Zn$_{2}$Al (space group P4/nmm), (103) facet, slab: large; the study of adsorption in BEEF-vdW (on RPBE's structures); spread of the adsorption energy of Cl over BEEF-vdW's ensemble 0.29 eV; spread of the adsorption energy of OH over BEEF-vdW's ensemble 0.33 eV; spread of the adsorption energy of Cl less that of OH over BEEF-vdW's ensemble 0.17 eV